compound & space group & functional & absorption cross section per unit volume of a small sphere in water from 400 to 700 nm [μm²/μm³] & absorption cross section per unit volume of a small sphere in water from 700 to 1350 nm [μm²/μm³] \\
\hline
ZrRh3Al2 & P4/mmm & r2SCAN & 16 & 5.8 \\
Au$_4$Mg$_2$ScZn & R-3m & r2SCAN & 17 & 3.2 \\
Au$_3$Ge$_2$Sb$_2$ & C2/m & r2SCAN & 12 & 3.6 \\
Ti2Pt3Cu4 & C2/m & r2SCAN & 9.2 & 3.8 \\
BaGe$_2$In$_4$ & P4$_2$/mnm & r2SCAN & 10 & 2.6 \\
MgNi$_2$Sc$_2$ & P4/mbm & r2SCAN & 20 & 5.1 \\
Ga$_5$Ni$_2$Y$_4$ & P2/m & r2SCAN & 20 & 5.0 \\
Al$_3$Ca$_2$GePt$_4$ & P-4m2 & r2SCAN & 25 & 4.6 \\
CoIn$_2$ & P4/mmm & r2SCAN & 13 & 4.1 \\
Pd$_3$Zn & Pmmn & r2SCAN & 18 & 4.5 \\
AlLaSiY & Amm2 & r2SCAN & 13 & 5.7 \\
In$_3$Sr$_3$Zn$_2$ & Cmcm & r2SCAN & 20 & 5.7 \\